Calculated properties

We ran GGA-PBEsol on interstitial H hopping along the (113) twin boundary in C54-type TiSi2 (axis convention a < b < c (shortest to longest)) (remark: not checked against measurements) and found that its segregation energy from the same defect in bulk TiSi2 (negative if bound) is -0.59 eV.